According to r2SCAN+rVV10, BaIn2P2 (space group #194) has a G-modulus of 35 GPa and a Young's modulus E of 87 GPa.